Calculated properties

formula; space group; system; theory; remark; result
Cs2PoI6; #87; +3% (001) biaxial strain; DFT-PBEsol; -; theoretical direct band gap 1.671 eV
WAl; #227; -; EAM (force field); -; lowest zone-center optical phonon frequency (negative if imaginary) 129.4 1/cm
Lu3AgO6; P2/m; -; MACE-MPA-0 (machine-learned potential); -; ΔH_f -2.9 eV atom⁻¹
Ag4SrP2; #166; -; HISS; -; bulk modulus K 71 GPa
LaPdMnGe2; #119; 5 GPa; DFT-PBEsol; -; magnetic moment per atom 0.7 μB/atom
TaV3Pt4Al4; #215; -; PET-OMat-S (machine-learned potential); -; volume 17 Å3/atom
ZrSn2S4Se2; #156; 3 GPa; HSE06+D3(BJ); without LO-TO splitting; top zone-centre optical mode 377 1/cm
NbAgCo3Ni; #160; +0.75% (0001) biaxial strain; CHGNet 0.3.0 (machine-learned potential); without LO-TO splitting; top zone-centre optical mode 268 1/cm
CsLiAu2F8; #44; -; DFT-HSE06; -; volume 19 Å3/atom
CoGa2; #123; -2% (110) biaxial strain; DFT-r2SCAN; -; "electronic DOS in a window of about ±0.2 eV centered on the Fermi energy 0.499 states/eV per atom; avg. Fermi velocity v_F 5.551 10⁵ m/s; orientationally averaged unscreened plasma frequency 5.928 eV; orientationally averaged ρλ figure of merit 9.417 10⁻¹⁶ Ω m²; ΔE vs. the undeformed cell 9.158 meV per atom; mean in-plane stress σ_∥ (positive = tensile) -5.192 GPa"
Hf3ZrO8; #6; -; DFT-PBEsol; -; "average electronic part of the relative permittivity 5.906; polarization-averaged long-wavelength refractive index 2.430"
Ga4C3; R-3m; -0.8% biaxial strain in the (0001) plane; GW (G₀W₀@r²SCAN); -; theoretical direct band gap 2.118 eV
WOF3; #63; -; r²SCAN+rVV10; doubtful: two programs disagree under rVV10; lattice constant a 8.129 Å
Ba2CaSnSe3S; #6; -; DFT-PBEsol; doubtful; directionally averaged hole effective mass (harmonic mean) 0.451 m0
Ag3Si; #194; -; DFT-HSE06; -; ΔH_f 0.2 eV atom⁻¹
Zr3Pt; #223; -; DFT (LDA); -; ΔH_f -0.6 eV atom⁻¹
MgCd2Zn3Se6; P3m1; -; DFT-PBEsol; -; "C13 37.51 GPa; C33 100.1 GPa; C44 16.26 GPa; Poisson's ratio (Voigt–Reuss–Hill average) 0.342; polycrystalline P-wave velocity 4.013 km/s; transverse sound velocity v_t of the polycrystalline aggregate 1.966 km/s"
MgGaAl; I4mm; -; HSE12s; doubtful: the k-mesh, or the interpolation on it, may be too coarse; "electronic DOS in a window of about ±0.2 eV centered on the Fermi energy 0.390 states/eV per atom; avg. Fermi velocity v_F 10.64 10⁵ m/s"
Cu3AgIn; #8; -; DFT-r2SCAN; -; "volumetric mass density 9.430 g/cm3; mean nearest-neighbour (NN) spacing 2.592 Å; lattice constant a 8.078 Å; unit-cell parameter b 4.084 Å; lattice parameter c 5.651 Å; ∠(a, c) of the conventional cell 128.7 deg"
Cr4N; #65; 2.5 GPa; WC; -; volume 10 Å3/atom
Sc2In2Se5S; Cm; -; rVV10; -; "volumetric mass density 4.614 g/cm3; mean nearest-neighbour (NN) spacing 2.617 Å; lattice constant a 20.43 Å; unit-cell parameter b 4.021 Å; lattice parameter c 6.955 Å; ∠(a, c) of the conventional cell 109.8 deg"
CdIn2Te2Se2; #5; -; DFT-r2SCAN; -; volume 33 Å3/atom
Sn2BO3Br; P321; -; PET-OMAD-S (machine-learned potential); -; "C44 16.24 GPa; Poisson's ratio (Voigt–Reuss–Hill average) 0.303; polycrystalline P-wave velocity 3.548 km/s; transverse sound velocity v_t of the polycrystalline aggregate 1.885 km/s; elastic-constant Debye temperature T_D 235.2 K"
SrMgPdGe2; #119; -; DFT-r2SCAN; -; lowest zone-center optical phonon frequency (negative if imaginary) 85.98 1/cm